We ran DFT (PBEsol) on the (10-11) facet of scandium oxide (Sc2O3) [R-3c, No. 167] (film thickness 6.6 Å) and found that its nearest-neighbor distance averaged over all atoms is 2.027 Å, its film thickness measured between the outermost atomic centers is 4.456 Å and its smallest interatomic separation is 1.977 Å.
We ran DFT (PBE) on the (010) surface of α-SnS [Pnma] (8.1 Å film) and found that its nearest-neighbor distance averaged over all atoms is 2.570 Å, its film thickness measured between the outermost atomic centers is 5.963 Å and its smallest interatomic separation is 2.528 Å.
When the (010) facet of TaW3Mo [Fmm2, No. 42] (film thickness 4.5 Å) is calculated with DFT (r2SCAN), the nearest-neighbor distance averaged over all atoms is 2.601 Å, the film thickness measured between the outermost atomic centers is 2.361 Å and the smallest interatomic separation is 2.546 Å.
When the (111) facet of Ag3Pt [Pm-3m, No. 221] (film thickness 4.6 Å) is calculated with DFT (PBEsol), the nearest-neighbor distance averaged over all atoms is 2.752 Å, the film thickness measured between the outermost atomic centers is 2.423 Å and the smallest interatomic separation is 2.752 Å.
We ran DFT (PBE) on a (101) film of PdZn (about 9 Å thick, with Hg for the outermost Zn) and found that its nearest-neighbor distance averaged over all atoms is 2.642 Å, its thickness between the outermost atoms is 7.904 Å and its substituent–host NN distance in the slab is 2.799 Å.
We ran DFT (PBE) on the (11-20) facet of GeSi2C2Sn [P3m1, No. 156] (film thickness 3.5 Å) and found that its nearest-neighbor distance averaged over all atoms is 1.936 Å, its film thickness measured between the outermost atomic centers is 3.196 Å and its smallest interatomic separation is 1.781 Å.
We ran DFT (PBEsol) on the (100) facet of CoNiB2 [P21/m, No. 11] (film thickness 3.7 Å) and found that its nearest-neighbor distance averaged over all atoms is 1.844 Å, its film thickness measured between the outermost atomic centers is 2.414 Å and its smallest interatomic separation is 1.706 Å.
We ran PBE+D3(BJ) on a freestanding sheet of 1T-tin diselenide (5 monolayers) and found that its nearest-neighbor distance averaged over all atoms is 2.731 Å, its thickness between the outermost atoms is 27.26 Å and its average layer-to-layer distance is 6.018 Å.
We ran rev-vdW-DF2 on a sheet of Fe2PCl [P4mm] (1 layer) (remark: doubtful) and found that its nearest-neighbor distance averaged over all atoms is 2.185 Å, its thickness between the outermost atoms is 2.481 Å and its unit cell dimension a is 3.601 Å.
When the (100) facet of Na2Au3 [Immm, No. 71] (film thickness 4.8 Å) is calculated with DFT (PBE), the nearest-neighbor distance averaged over all atoms is 2.865 Å, the film thickness measured between the outermost atomic centers is 2.644 Å and the smallest interatomic separation is 2.706 Å.
We ran DFT (PBE) on a (111)-oriented film of tantalum (Ta) (≈10 Å thick, Ta → Ti substitution at the outermost Ta sites) and found that its nearest-neighbor distance averaged over all atoms is 2.713 Å, its thickness between the outermost atoms is 8.202 Å and its substituent–host NN distance in the slab is 2.645 Å.
We ran DFT (PBEsol) on the (110) surface of AlN [F-43m] (7.7 Å film) and found that its nearest-neighbor distance averaged over all atoms is 1.843 Å, its film thickness measured between the outermost atomic centers is 6.175 Å and its smallest interatomic separation is 1.787 Å.
We ran DFT (PBEsol) on the (110) facet of B2 AuMg (film thickness 9.2 Å) and found that its nearest-neighbor distance averaged over all atoms is 2.790 Å, its film thickness measured between the outermost atomic centers is 7.042 Å and its smallest interatomic separation is 2.759 Å.
When the (101) surface of KFe2As2 [I4/mmm] (7.1 Å film) is calculated with DFT (PBEsol), the nearest-neighbor distance averaged over all atoms is 2.493 Å, the film thickness measured between the outermost atomic centers is 6.116 Å and the smallest interatomic separation is 2.266 Å.
We ran DFT (PBEsol) on the (100) facet of ordered GaAs0.8Sb0.2 [Imm2, No. 44] (film thickness 8.2 Å) and found that its nearest-neighbor distance averaged over all atoms is 2.470 Å, its film thickness measured between the outermost atomic centers is 7.085 Å and its smallest interatomic separation is 2.441 Å.
When the (110) surface of zircon-type LuVO4 [I41/amd] (4.9 Å film) is calculated with DFT (PBEsol), the nearest-neighbor distance averaged over all atoms is 1.786 Å, the film thickness measured between the outermost atomic centers is 4.457 Å and the smallest interatomic separation is 1.690 Å.
We ran DFT (PBEsol) on the (311) facet of CaF2-type cobalt disilicide (film thickness 4.8 Å) and found that its nearest-neighbor distance averaged over all atoms is 2.256 Å, its film thickness measured between the outermost atomic centers is 3.739 Å and its smallest interatomic separation is 2.234 Å.
We ran DFT (LDA) on the (010) facet of TiMo [Cmmm, No. 65] (film thickness 13.8 Å) and found that its nearest-neighbor distance averaged over all atoms is 2.613 Å, its film thickness measured between the outermost atomic centers is 11.47 Å and its smallest interatomic separation is 2.611 Å.
When the (100) facet of Co2Cu [C2/m, No. 12] (film thickness 9.0 Å) is calculated with DFT (PBE), the nearest-neighbor distance averaged over all atoms is 2.433 Å, the film thickness measured between the outermost atomic centers is 8.505 Å and the smallest interatomic separation is 2.389 Å.
We ran DFT (PBE) on the (100) surface of BaSrCuO3 [Pmmn] (7.4 Å film) and found that its nearest-neighbor distance averaged over all atoms is 2.110 Å, its film thickness measured between the outermost atomic centers is 6.014 Å and its smallest interatomic separation is 1.921 Å.
When the (010) facet of ZrTiN [Cmmm, No. 65] (film thickness 11.5 Å) is calculated with DFT (PBE), the nearest-neighbor distance averaged over all atoms is 2.146 Å, the film thickness measured between the outermost atomic centers is 10.56 Å and the smallest interatomic separation is 2.096 Å.
When a (0001)-oriented film of nickel (Ni) (≈8 Å thick, Ni → Cu substitution at the outermost Ni sites) is calculated with DFT (LDA), the nearest-neighbor distance averaged over all atoms is 2.419 Å, the thickness between the outermost atoms is 6.029 Å and the substituent–host NN distance in the slab is 2.461 Å.
We ran DFT (PBEsol) on the (001) facet of keatite (silica) [P43212, No. 96] (film thickness 9.1 Å) and found that its nearest-neighbor distance averaged over all atoms is 1.611 Å, its film thickness measured between the outermost atomic centers is 9.158 Å and its smallest interatomic separation is 1.523 Å.
We ran DFT (PBEsol) on the (11-20) facet of NiFe [R-3m, No. 166] (film thickness 4.9 Å) and found that its nearest-neighbor distance averaged over all atoms is 2.394 Å, its film thickness measured between the outermost atomic centers is 3.640 Å and its smallest interatomic separation is 2.368 Å.
When a (110)-oriented film of RuRhAl2 (≈10 Å thick, Al → Si substitution at the outermost Al sites) is calculated with DFT (PBEsol), the nearest-neighbor distance averaged over all atoms is 2.508 Å, the thickness between the outermost atoms is 8.384 Å and the substituent–host NN distance in the slab is 2.440 Å.
When the (010) surface of Na6ZnSn2 [C2/m] (5.4 Å film) is calculated with DFT (PBEsol), the nearest-neighbor distance averaged over all atoms is 2.844 Å, the film thickness measured between the outermost atomic centers is 3.278 Å and the smallest interatomic separation is 2.546 Å.
We ran DFT (PBEsol) on the (11-20) facet of PTaC2 [R3m, No. 160] (film thickness 12.1 Å) (remark: doubtful: the cells may differ in a second way, such as a distortion that only some of them made, so their differences needn't come from the stated change) and found that its nearest-neighbor distance averaged over all atoms is 1.862 Å and its smallest interatomic separation is 1.742 Å.
We ran DFT (PBE) on a (111)-oriented film of potassium (K) (≈12 Å thick, K → In substitution at the outermost K sites) and found that its nearest-neighbor distance averaged over all atoms is 3.917 Å, its thickness between the outermost atoms is 9.250 Å and its substituent–host NN distance in the slab is 3.664 Å.
When the (100) facet of Ti3Cr2N5 [C2/m, No. 12] (film thickness 4.3 Å) is calculated with DFT (PBEsol), the nearest-neighbor distance averaged over all atoms is 1.878 Å, the film thickness measured between the outermost atomic centers is 3.139 Å and the smallest interatomic separation is 1.774 Å.
When the (10-10) facet of NiAs-type SnCu [P63/mmc, No. 194] (film thickness 14.6 Å) is calculated with DFT (PBE), the nearest-neighbor distance averaged over all atoms is 2.608 Å, the film thickness measured between the outermost atomic centers is 12.89 Å and the smallest interatomic separation is 2.505 Å.
When a (111)-oriented film of LiAl3 (≈12 Å thick, Al → In substitution at the outermost Al sites) is calculated with DFT (PBEsol), the nearest-neighbor distance averaged over all atoms is 2.814 Å, the thickness between the outermost atoms is 9.785 Å and the substituent–host NN distance in the slab is 2.835 Å.
We ran DFT (PBE) on the (110) facet of antifluorite magnesium plumbide (film thickness 9.8 Å) and found that its nearest-neighbor distance averaged over all atoms is 2.957 Å, its film thickness measured between the outermost atomic centers is 7.825 Å and its smallest interatomic separation is 2.914 Å.